Simulation summary

Calculations on spinel Mg2GeO4 (-2% biaxial strain in the (001) plane) with PET-OMat-S (machine-learned potential) yield an E_strain of 7.629 meV atom⁻¹ and a mean in-plane stress (negative in compression) of -6.060 GPa. With PET-OMAD-S (machine-learned potential), we obtain for YInSc2Al2N6 [Cm] (+1.5% shear strain between [001] and [010]) an E_strain of 1.155 meV atom⁻¹ and a shearing stress (τ) of 2.240 GPa. Calculations on PbBa2F6 [No. 71] (+0.8% biaxial strain in the (010) plane) with r2SCAN+SOC yield an E_strain of 0.754 meV atom⁻¹ and a mean in-plane stress (negative in compression) of 0.795 GPa. Calculations on TiSn3S3Se5 [P3m1] (-0.8% uniaxial strain along [1-100]) with rVV10 yield an E_strain of 0.420 meV atom⁻¹ and a σ (uniaxial, tension positive) of -0.803 GPa.